Calculated properties

According to dielectric-dependent range-separated hybrid r²SCAN, GaSe (monolayer, freestanding) with O2 in place of one selenium atom (remark: depends on the cell's size; such values missed their lab check) has a (0/-1) acceptor level above the valence band of 3.40 eV, a (0/-1) acceptor level below the conduction band of 0.33 eV and an absolute (0/-1) transition level (vacuum level = 0) of -3.39 eV.
According to r²SCAN, V_O-V_O in wurtzite BeO (space group P6_3mc) (lowest formation energy configuration for each q) (remark: not checked against measurements) has a (+2/+1) double donor level above the valence band of 3.09 eV, a pressure dependence of the (+2/+1) level above EV, d(ET − EV)/dP of -23 meV/GPa and a shift per unit pressure of the (+2/+1) trap depth measured from the conduction band edge, EC − ET of 73 meV/GPa.
At the G₀W₀@r²SCAN + r²SCAN+rVV10 relaxation energies level, C_i in 2H-WSe2 (remark: a lower state may be missing; not converged with the cell's size; not checked against measurements) shows a (0/-1) acceptor level above the valence band of 0.77 eV and a (-1/-2) double acceptor level above the valence band of 1.28 eV.
At the dielectric-dependent range-separated hybrid r²SCAN level, free-standing h-BN monolayer with an Pd adatom (remark: such values missed their lab check) shows a (+1/0) donor level above the valence band of 1.57 eV, an absolute (+1/0) transition level (vacuum level = 0) of -6.28 eV, a (0/-1) acceptor level above the valence band of 6.46 eV and an absolute (0/-1) transition level (vacuum level = 0) of -1.38 eV.
At the DD-RSH-CAM level, interstitial Pt in ZrO2 (space group P42/nmc) (remark: a lower state may be missing; spin-orbit coupling matters here, and is left out; less sure for a partly filled d or f shell; this method missed its lab check) shows a (+4/+2) transition level above the valence band of 3.14 eV, a (+4/+2) transition level below the conduction band of 3.53 eV, a (+2/0) transition level above the valence band of 4.11 eV and a (+2/0) transition level below the conduction band of 2.55 eV.
At the r²SCAN+rVV10 level, a vacancy of Se beside a vacancy of Se in the same plane in free-standing monolayer InSe (remark: such values missed their lab check) shows a (+2/+1) double donor level above the valence band of -0.18 eV, a (+2/+1) double donor level below the conduction band of 2.25 eV, an absolute (+2/+1) transition level (vacuum level = 0) of -6.45 eV, a (+1/0) donor level above the valence band of 0.30 eV, a (+1/0) donor level below the conduction band of 1.77 eV and an absolute (+1/0) transition level (vacuum level = 0) of -5.97 eV.
According to HSE06, B_N in alpha-Si3N4 (at the 2a Wyckoff position with 3 Si nearest neighbours, average distance 1.73 Å) (remark: the host's gap may be too narrow) has a (+1/0) donor level above the valence band of 0.53 eV, a (+1/0) donor level below the conduction band of 5.61 eV, a (0/-1) acceptor level above the valence band of 4.02 eV, a (0/-1) acceptor level below the conduction band of 2.11 eV, a (-1/-2) double acceptor level above the valence band of 4.84 eV and a (-1/-2) double acceptor level below the conduction band of 1.29 eV.
At the r²SCAN with HSE06 band edges level, Zn_Mg in rutile MgF2 (remark: a charge may not be stable; the host's gap may be too narrow) shows a (0/-2) transition level above the valence band of 9.23 eV and a (0/-2) transition level below the conduction band of 0.24 eV.
According to HSE06, Ti_Ge in cristobalite-like GeSe2 (space group I-42d) (remark: less sure for a partly filled d or f shell; the host's gap may be too narrow; this method missed its lab check) has a (0/-1) acceptor level above the valence band of 1.53 eV and a (0/-1) acceptor level below the conduction band of 0.95 eV.
At the r²SCAN level, a substitutional nitrogen impurity (N_O) in amorphous InGaZnO4 (O site with Ga–O = 1.81 Å, Zn–O = 2.00 Å and In–O = 2.10 Å before defect formation) (remark: a learned potential made the glass; not checked against measurements, and a related check on crystals missed; one site in one model) shows a (+1/-1) transition level above the valence band of 0.66 eV.
According to HSE06, S_Ge in diamond-cubic Ge (net spin moment: 0 μB for charge +2, 1 μB for charge +1) has a (+2/+1) double donor level above the valence band of 0.29 eV and a (+2/+1) double donor level below the conduction band of 0.51 eV. Experimentally, Ge (Fd-3m) has a defect level below the conduction band of 590 meV, or 0.59 eV (for S, double donor, singly ionised state D+ (+/++), substitutional).
At the r²SCAN with HSE06 band edges level, Sb_Dy in cubic Dy2O3 (space group Ia-3) (at the 8a Wyckoff position with 6 O nearest neighbours, average distance 2.28 Å) (remark: the host's gap may be too narrow; 4f levels left out) shows a (+2/0) transition level above the valence band of 3.16 eV, a (+2/0) transition level below the conduction band of 2.29 eV, a (0/-2) transition level above the valence band of 4.58 eV and a (0/-2) transition level below the conduction band of 0.87 eV.
At the HSE06 level, Bi_Mo in 2H-MoS2 (remark: spin-orbit coupling matters here, and is left out; this method missed its lab check) shows a (0/-1) acceptor level above the valence band of 0.46 eV and a (0/-1) acceptor level below the conduction band of 0.99 eV.
At the DD-r²SCAN level, Rh on Si's site in diamond cubic Si (space group Fd-3m) (net spin 0 μB at charge +1 and 1 μB at charge 0) shows a (+1/0) donor level above the valence band of 0.56 eV and a (+1/0) donor level below the conduction band of 0.58 eV. When Si (Fd-3m) is measured, the defect level below the conduction band is 0.54 eV (for Rh, donor, substitutional, hydrogenated sample) and the defect level below the conduction band is 0.52 eV (single crystal, for Rh, donor, substitutional, quenched sample).
According to HISS, Sc_Ga-H_i in wurtzite GaN (space group P6_3mc) (net spin moment: 1 μB for charge 0, 0 μB for charge -1) (remark: one charge is never the lowest (negative U); the pair isn't bound at some charges; this method missed its lab check) has a (0/-1) acceptor level above the valence band of 1.90 eV and a (0/-1) acceptor level below the conduction band of 2.16 eV.
At the G₀W₀@r²SCAN + r²SCAN+rVV10 relaxation energies level, Ge_Ga in zinc-blende GaSb (space group F-43m) (remark: an unsure finite-size correction; spin-orbit coupling matters here, and is left out; not converged with the cell's size; not checked against measurements) shows a (+1/0) donor level above the valence band of 0.96 eV.